Calculated properties

* amorphous Ga-Zn-O with Ga:Zn = 2:1, Zn atom (bonded to 4 O; 3.82 Å from the defect) at an O vacancy holding one H (charge -1; as H on metal; the missing O was bonded to 3 Ga; nearest metals Ga at 1.6 Å, Ga at 1.7 Å, Ga at 2.2 Å, Zn at 3.3 Å and Ga at 3.5 Å): r2SCAN (remark: not checked against measurements; a learned potential made the glass; metals trap two of the electrons; without the cell's charged background, about 0.2 eV higher per unit of positive charge; with the core hole its sign may differ) Zn 1s binding energy shift in the initial-state approximation, relative to the Zn mean in the pristine film -0.59 eV, initial-state Zn 1s core-level shift (CLS) from the same atom's binding energy in the pristine structure -0.16 eV
* amorphous In-Zn-O with In:Zn = 1:3, Zn atom (bonded to 4 O; 3.65 Å from the defect) at interstitial H (charge -1; as H on metal; nearest metals Zn at 1.6 Å, In at 1.9 Å, Zn at 2.7 Å, Zn at 3.0 Å and Zn at 3.1 Å): r2SCAN (remark: not checked against measurements; a learned potential made the glass; usually not the lowest form at this charge; without the cell's charged background, about 0.2 eV higher per unit of positive charge; with the core hole its sign may differ) Zn 1s binding energy shift in the initial-state approximation, relative to the Zn mean in the pristine film -0.29 eV, initial-state Zn 1s core-level shift (CLS) from the same atom's binding energy in the pristine structure -0.16 eV